Compound & Space group & System & Functional & Result \\
\hline
GeW$_2$O$_6$ & P4$_2$/mnm & temperature: 300 & HSE06 hybrid DFT & phonon thermal conductivity in the direction of highest conductivity at 300 K from HSE06 Boltzmann transport calculations 23.76 W m⁻¹ K⁻¹; average isotopically pure lattice thermal conductivity at 300 K (BTE, HSE06) 21.45 W m⁻¹ K⁻¹; relative contribution of four-phonon processes to the scattering of heat-carrying modes at 300 K, from the Boltzmann transport equation with HSE06 3.9 %; phonon MFP at 50% of cumulative κ$_L$ at 300 K from the HSE06 Boltzmann transport equation 70.0 nm; phonon thermal conductivity along a at 300 K from the BTE with HSE06 force constants 19.70 W m⁻¹ K⁻¹; HSE06 phonon thermal conductivity in the b direction at 300 K from Boltzmann transport theory 19.70 W m⁻¹ K⁻¹ \\
Be$_5$ZnAs$_2$Se$_3$ & Imm2 & - & r2SCAN+rVV10 & theoretical density 4.45 g/cc; decomposition energy (negative if stable) 47 meV atom⁻¹; cohesive energy E$_c$ 3.77 eV per atom \\
LiInSi2N4 & I-4 & temperature: 300 & HSE06 hybrid DFT & lattice thermal conductivity along the c axis at 300 K (BTE, HSE06) 32.46 W m⁻¹ K⁻¹ \\
CdFe2F6 & P42/mnm & start: r²SCAN & spin-polarised G0W0@r2SCAN (with r2SCAN+U's spin-orbit coupling added) & r2SCAN+G0W0 band gap with SOC 3.21 eV; CBM exchange splitting Δ$_{ex}$ (G₀W₀/r²SCAN + SOC) 0.00 eV; energy of the lowest unoccupied d level above the conduction band minimum (G0W0 on r2SCAN, with SOC) 2.01 eV \\
Si$_3$(BO$_3$)$_4$ & I-43d & temperature: 300 & Boltzmann equation in r2SCAN & r2SCAN BTE lattice thermal conductivity at 300 K, averaged over x, y and z 1.34 W m⁻¹ K⁻¹; minimum over directions of the r2SCAN lattice thermal conductivity (LTC) at 300 K 1.30 W m⁻¹ K⁻¹; κ$_L$ anisotropy (max/min) at 300 K from the r²SCAN phonon BTE 1.00; average relative linewidth ⟨Γ/ω⟩ at 300 K from the r2SCAN phonon Boltzmann equation 5.03 %; coherence fraction κ$_C$/(κ$_P$ + κ$_C$) at 300 K from r2SCAN BTE calculations 42.68 % \\
GaAl3O6 & R3 & temperature: 300, grain: 20, mass of: Ga, mass: 27.0 & Boltzmann equation in r2SCAN, with Ga's mass set to 27 & wave-like tunneling fraction of the lattice thermal conductivity at 300 K from the Boltzmann transport equation in r2SCAN with the mass of one element altered 2.18 %; Γ$_{4ph}$/Γ$_{total}$ of heat-carrying phonons at 300 K (r2SCAN, BTE, mass of one element changed) 3.1 %; phonon mean free path at 50% cumulative lattice thermal conductivity at 300 K (BTE, r2SCAN, one element's mass changed) 49.0 nm; κ$_L$ along a at 300 K (BTE, r2SCAN, one element's mass modified) 26.16 W m⁻¹ K⁻¹; b-axis lattice thermal conductivity at 300 K (BTE, r2SCAN) with the atomic mass of one element changed 26.16 W m⁻¹ K⁻¹; phonon thermal conductivity in the c direction at 300 K from the BTE with r2SCAN force constants and one element assigned a different mass 27.37 W m⁻¹ K⁻¹ \\
AuAsTe & C2/c & - & r2SCAN+rVV10 & volume 25.0 Å³ per atom \\
LuZr2Ti3CuTe2 & Amm2 & - & r2SCAN+rVV10 & volume 19.8 Å³ per atom \\